Q: What does MACE-MPA-0 (machine-learned potential) give for In3IrO6 in R-3?
A: The V/N is 13.0 Å³ per atom.